{"compound": "cesium lithium chromium fluoride (Cs2LiCrF6)", "space_group": "P-3m1", "method": "PBEsol", "isotropic shear modulus μ (Hill approximation) [GPa]": 10.81, "E_Hill [GPa]": 28.65, "c11 [GPa]": 47.06, "c12 [GPa]": 20.72, "c13 [GPa]": 8.99, "c33 [GPa]": 75.88}
{"compound": "ZnRhCl6", "space_group": "R-3", "method": "SevenNet-l3i5 (machine-learned potential)", "isotropic shear modulus μ (Hill approximation) [GPa]": 14.21, "E_Hill [GPa]": 37.07, "c11 [GPa]": 49.12, "c12 [GPa]": 20.20, "c13 [GPa]": 21.01, "c33 [GPa]": 63.08}
{"compound": "FePdF6", "space_group": "R-3", "method": "SevenNet-l3i5 (machine-learned potential)", "isotropic shear modulus μ (Hill approximation) [GPa]": 19.91, "E_Hill [GPa]": 43.96, "c11 [GPa]": 38.67, "c12 [GPa]": -7.52, "c13 [GPa]": 17.92, "c33 [GPa]": 59.93}
{"compound": "HgSiS", "space_group": "P3m1", "method": "rev-vdW-DF2", "isotropic shear modulus μ (Hill approximation) [GPa]": 8.51, "E_Hill [GPa]": 22.82, "c11 [GPa]": 72.62, "c12 [GPa]": 15.70, "c13 [GPa]": 8.33}
{"compound": "intermetallic PdCuAu6", "space_group": "I4/mmm", "method": "PET-OMat-S (machine-learned potential)", "isotropic shear modulus μ (Hill approximation) [GPa]": 17.75, "E_Hill [GPa]": 51.08, "c11 [GPa]": 155.1, "c12 [GPa]": 126.5, "c13 [GPa]": 133.6, "c33 [GPa]": 148.3}
{"compound": "intermetallic LiNbIrAl", "space_group": "F-43m", "method": "vdW-DF-C09", "isotropic shear modulus μ (Hill approximation) [GPa]": 99.88, "E_Hill [GPa]": 253.5, "c11 [GPa]": 265.2, "c12 [GPa]": 141.7, "c44 [GPa]": 137.8, "VRH Poisson's ratio": 0.269}
{"compound": "intermetallic LiScInAl", "space_group": "Pmmm", "method": "PET-OMAD-S (machine-learned potential)", "remark": "doubtful: it relaxed to a cell whose proportions differ from the given one's by over 8%", "isotropic shear modulus μ (Hill approximation) [GPa]": 27.68, "E_Hill [GPa]": 71.33, "VRH Poisson's ratio": 0.288, "polycrystalline longitudinal elastic wave velocity vl [km s⁻¹]": 4.694, "shear sound speed (polycrystalline) [km s⁻¹]": 2.560, "Debye temperature from elastic constants [K]": 318.4}
{"compound": "Mg2Pb3GeSn2Te8", "space_group": "C2/m", "method": "PET-MAD-S 1.6 (machine-learned potential)", "isotropic shear modulus μ (Hill approximation) [GPa]": 23.45, "E_Hill [GPa]": 59.32, "VRH Poisson's ratio": 0.265, "polycrystalline longitudinal elastic wave velocity vl [km s⁻¹]": 3.331, "shear sound speed (polycrystalline) [km s⁻¹]": 1.883, "Debye temperature from elastic constants [K]": 197.6}
{"compound": "intermetallic MnNi7", "space_group": "P-6m2", "method": "PET-OMat-S (machine-learned potential)", "isotropic shear modulus μ (Hill approximation) [GPa]": 79.52, "E_Hill [GPa]": 207.7, "c11 [GPa]": 304.7, "c12 [GPa]": 134.4, "c13 [GPa]": 99.72, "c33 [GPa]": 328.3}
{"compound": "CrPd2Ag", "space_group": "P4/mmm", "method": "PET-OMat-S (machine-learned potential)", "isotropic shear modulus μ (Hill approximation) [GPa]": 56.11, "E_Hill [GPa]": 146.4, "c11 [GPa]": 179.8, "c12 [GPa]": 79.91, "c13 [GPa]": 111.3, "c33 [GPa]": 163.3}
{"compound": "sodium thallium bromide (Na2TlBr3)", "space_group": "Immm", "method": "PET-OMat-S (machine-learned potential)", "isotropic shear modulus μ (Hill approximation) [GPa]": 8.10, "E_Hill [GPa]": 21.03, "VRH Poisson's ratio": 0.298, "polycrystalline longitudinal elastic wave velocity vl [km s⁻¹]": 2.568, "shear sound speed (polycrystalline) [km s⁻¹]": 1.376, "Debye temperature from elastic constants [K]": 144.6}
{"compound": "intermetallic Pd8Cu", "space_group": "I4/mmm", "method": "GFN1-xTB (tight binding)", "isotropic shear modulus μ (Hill approximation) [GPa]": 23.16, "E_Hill [GPa]": 65.87, "c11 [GPa]": 179.9, "c12 [GPa]": 110.3, "c13 [GPa]": 132.1, "c33 [GPa]": 156.2}